Computed values

| Crystal | Space group | System | Method | Remark | Result |
|---|---|---|---|---|---|
| Cs2UI4Br2 | I4/mmm | - | PBEsol | - | net magnetic moment μ 0.22 μB per atom |
| Ba4Sr4CuAg3Sb4 | P-43m | - | r²SCAN+rVV10 | - | m_h* (harmonic average over directions) 0.140 mₑ |
| Al2SeSTe | Cc | - | MS0 | - | mixing enthalpy with respect to I41md Al2Se2Te and I41md Al2S2Te 1.410 meV atom⁻¹ |
| intermetallic Ti4TaRu5(110) slab | P4/mmm | 6.5 Å film | r²SCAN+SOC | doubtful | density of states N(E) averaged over approximately E_F ± 0.2 eV 0.717 states/eV per atom |